First-principles data

a single W adatom on Al(111) with Ta in a quarter of its top layer was studied in transition-state theory on r2SCAN+rVV10 (remark: not checked against measurements; the adatom is metastable, as it's lower once it enters or rearranges the surface; the added element's arrangement is assumed; the prefactor is assumed, and may be tenfold off), where its adatom-surface atom exchange rate per path at 25 °C equals 7.5e-06 s⁻¹, its adatom-surface atom exchange rate per path at 100 °C equals 0.026 s⁻¹, its adatom-surface atom exchange rate per path at 250 °C equals 280 s⁻¹ and its adatom-surface atom exchange rate per path at 400 °C equals 47000 s⁻¹.
The reaction Si-H* + Al(acac)3 → Si-Al(acac)2* + Hacac (ligand exchange on a hydrogen-ended surface) on dimerized silicon (100)-(2×1) with one Si–H bond per dimer atom (1.18 nm² cell) was studied in HSE06-D3(BJ)//r2SCAN+rVV10 with a ωB97M-V cluster correction (remark: not checked against measurements), where its energy of adsorption of the unreacted species (exothermic taken as negative) equals -0.83 eV, its reaction energy from separated reactants to separated products equals 1.26 eV and its energy of the adsorbed products relative to the separated reactants, prior to desorption equals 1.30 eV.
Within HSE06, the Mg_Ga-Mn_Ga complex in GaN (gallium nitride) (charge +1, spin 1, about Cs symmetry, nucleus: Ga with 4 N at 1.92 to 2.04 Å, 3.2 Å from the atom with the most spin, mean of 2 alike) (remark: the isotropic part lacks core polarization) is found to have an A_iso(⁶⁹Ga) of 26.1 MHz and a dipolar hyperfine coupling T(⁶⁹Ga) (A∥ = A_iso + 2T) of 1.83 MHz.
The S_O-Ta_Hf complex in monoclinic hafnium oxide [P2₁/c] (charge -1, spin 1, on the O site with 3 Hf at a mean 2.08 Å, about C1 symmetry, nucleus: Hf with 7 O at 2.06 to 2.25 Å, 3.32 Å from the atom with the most spin) was studied in PBEsol on HSE06 geometries (remark: hardly checked against measurements for such a metal; the isotropic part lacks core polarization), where its A_iso(¹⁷⁷Hf) equals 6.33 MHz and its ¹⁷⁷Hf dipolar HFC A_dip (A∥ = A_iso + 2A_dip) equals 0.03 MHz.
Within a collision-limit estimate on ωB97M(2)//PBE0-D3(BJ), the gas-phase reaction InF3(py) → InF3 + pyridine (py: pyridine) (remark: not checked against measurements) is found to have an upper bound on log10(k∞/s⁻¹) at 200 °C of 0.5, an upper bound on log10(k∞/s⁻¹) at 300 °C of 3.5 and an upper bound on log10(k∞/s⁻¹) at 400 °C of 5.6.
The etch step (*N)2(*NH)SiF + COF2(g) → (*N)2SiF2 + *NH(COF) (COF2 breaking the Si-N back bond (to *NH)) on β-Si3N4(0001) with 6.0 F and 6.0 NH per nm² (1.50 nm² cell) was studied in HSE06-D3(BJ)//r2SCAN+rVV10 with a ωB97M-V cluster correction (remark: r2SCAN+rVV10 missed its lab check on barriers), where its activation energy from the adsorbed state equals 2.77 eV, its barrier height relative to the separated reactants equals 2.48 eV, its reverse barrier height equals 0.80 eV and its overall forward barrier (maximum energy rise between any two states in reaction order) equals 2.77 eV.
Within PBEsol (partly with r2SCAN force constants) + T-matrix and Boltzmann transport, the point defect Cu_C in 3C-silicon carbide [F-43m] (charge +2, 1 unpaired electron, no free-carrier scattering, 1e20 defects/cm³) (remark: the same calculation in r2SCAN missed its lab check on dopants that give free carriers; the defect's scattering is probably a little low; leaves out scattering by the defect's spin or reorientation; may not be converged in the phonon mesh; rough, as its electronic state depends on the k-points; sensitive to a small gap between the defect's levels) is found to have a phonon thermal conductivity at 200 K of 166 W/(m K), a phonon thermal conductivity at 400 K of 115 W/(m K) and a phonon thermal conductivity at 600 K of 89.5 W/(m K).
An O atom (bonded to 1 In and 2 Ga at 1.86 to 2.20 Å) in amorphous oxide of In and Ga in the atomic ratio 1:2 (defect-free, quenched sample 8) was studied in r²SCAN (remark: such values missed their lab check; a learned potential made the glass), where its ¹⁷O NMR quadrupolar coupling parameter C_Q equals 2.89 MHz and its electric field gradient asymmetry parameter equals 0.80.
orthorhombic HfSi₂ (hafnium disilicide) [Cmcm] (C49 structure, axes c < a < b, in tension along [001], other stresses relaxed) was studied in r²SCAN, where its ε_trans (⊥ load, ⊥ [100]) at ε_axial = +1% equals -0.3 %, its ε_trans (⊥ load, ⊥ [100]) at ε_axial = +2.5% equals -0.6 %, its ε_trans (⊥ load, ⊥ [100]) at ε_axial = +5% equals -1.3 %, its ε_trans (⊥ load, ⊥ [100]) at ε_axial = +7.5% equals -2.2 % and its ε_trans (⊥ load, ⊥ [100]) at ε_axial = +10% equals -2.8 %.
Zn₂SnO₄ (P₄₁₂₂) with Sb at 3.12% of the Zn positions and a dopant density of 7.7×10^20 cm^-3 (periodic array of neutral dopants, site beside 4 O, at the undoped r2SCAN lattice, site symmetry 2) was studied in r²SCAN (remark: not checked against measurements), where its mean Sb nearest-neighbour bond length equals 2.125 Å, its shortest distance from Sb to an atom in its first coordination shell equals 2.072 Å, its longest first-neighbour distance around the antimony atom equals 2.178 Å, its deviation of the antimony position from the ideal site equals 0.04 Å, its mean NN distance dNN of the replaced atom (undoped host) equals 1.994 Å and its average linear lattice strain if the cell were allowed to relax equals 0.432 %.
perovskite BaSnO3 ((111) film at +2% biaxial strain, space group R-3c, pseudocubic axes a ≤ b ≤ c) was studied in PBEsol (remark: the same calculation in r2SCAN+rVV10 missed its lab check; functionals give different space groups; the gap is narrow, which makes responses unsure; r2SCAN+rVV10 missed a lab check of how strain shifts anatase's soft mode), where its soft-mode share of the a-axis lattice permittivity equals 0.26 and its fraction of the b-axis ionic permittivity due to the soft mode equals 0.26.
CH₃OH* → CH₃O* + H* on Rh(111) precovered with 11.9 O/nm² (1.01 nm² cell) was studied in optB88-vdW//rev-vdW-DF2 (remark: the same calculation in rev-vdW-DF2 missed its lab check on clean surfaces' barriers), where its reaction barrier measured from the adsorbed reactant equals 1.53 eV, its activation barrier for the back reaction starting from separately adsorbed products equals 0.31 eV, its transition-state level on the energy profile, with the gas-phase reactant as zero equals 0.63 eV and its change in transition-state energy from the clean surface, with both energies relative to the gas equals 0.49 eV.